DFT results

Crystal, Method, Remark, Result
MoCl/Mo(321), rev-vdW-DF2, "some starts fell apart, so it may be short-lived", shortest bond from adsorbate Mo to surface Mo 2.39 Å; shortest bond from adsorbate Cl to surface Mo 2.54 Å; Mo-Cl bond length within the adsorbate 2.60 Å
Mo(N(CH3)2) adsorbed on Mo/N-terminated β-Mo2N(001), rev-vdW-DF2, -, shortest bond from adsorbate Mo to surface Mo 2.28 Å; shortest bond from adsorbate N to surface Mo 2.19 Å; Mo-N bond length within the adsorbate 2.12 Å; longest C-N bond length within the adsorbate 1.48 Å